Computed values

compound	symmetry	method	remark	result	experimental value
Ga₄TeSeS₂	P3m1, trigonal	PET-OMAD-S+D3(BJ) (machine-learned potential)	-	G_Hill 21.62 GPa; VRH Young's modulus 54.51 GPa; C11 93.99 GPa; C12 28.38 GPa; C13 16.16 GPa; C33 51.02 GPa	-
W	Fm3̄m, cubic	EAM (force field)	doubtful: the cell is unstable against strain in DFT	G_Hill 69.47 GPa; VRH Young's modulus 183.0 GPa; C11 219.7 GPa; C12 140.4 GPa; C44 101.1 GPa	W (bcc, Im-3m): shear modulus 160.6 GPa, Young's modulus 410 GPa
Hf₄S₅TeSe₂	Cm, monoclinic	PET-OMat-S (machine-learned potential)	-	G_Hill 25.62 GPa; VRH Young's modulus 63.80 GPa; Poisson's ratio (Voigt–Reuss–Hill average) 0.245; v_L (polycrystal) 3.449 km s⁻¹; transverse acoustic velocity v_T in polycrystalline form 2.004 km s⁻¹; Debye temperature derived from elastic moduli 225.9 K	-
CsCl-type CsI	Pm3̄m, cubic	r2SCAN+D3(BJ)	-	G_Hill 8.42 GPa; VRH Young's modulus 20.87 GPa; C11 25.61 GPa; C12 7.22 GPa; C44 7.94 GPa	shear modulus 7.1 GPa (cubic, 293 K, polycrystal average from single-crystal data), Young's modulus 18 GPa (cubic, polycrystal, 293 K), C11 24.6 GPa (B2, single crystal, 298 K), C12 6.7 GPa (single crystal, 298 K, adiabatic), C44 6.3 GPa (293 K)
Cs2GeI6	Fm-3m	MACE-MPA-0+D3(BJ) (machine-learned potential)	-	G_Hill 3.67 GPa; VRH Young's modulus 10.00 GPa; C11 14.12 GPa; C12 11.04 GPa; C44 6.49 GPa; Poisson's ratio (Voigt–Reuss–Hill average) 0.362	-
beta-CuBr	P63mc	PBE+D3(BJ)	-	G_Hill 9.96 GPa; VRH Young's modulus 28.04 GPa; C11 62.70 GPa; C12 44.92 GPa; C13 41.15 GPa	-
strontium zirconium titanium oxide (Sr₂ZrTiO₆)	Amm2, orthorhombic	MACE-MPA-0 (machine-learned potential)	-	G_Hill 46.65 GPa; VRH Young's modulus 124.2 GPa; Poisson's ratio (Voigt–Reuss–Hill average) 0.332; v_L (polycrystal) 6.127 km s⁻¹; transverse acoustic velocity v_T in polycrystalline form 3.075 km s⁻¹; Debye temperature derived from elastic moduli 428.0 K	-
tungsten tantalum silicide (WTa₃Si₄)	Pmm2, orthorhombic	PET-MAD-S 1.6 (machine-learned potential)	doubtful: it relaxed to a cell whose proportions differ from the given one's by over 8%	G_Hill 65.49 GPa; VRH Young's modulus 175.7 GPa	-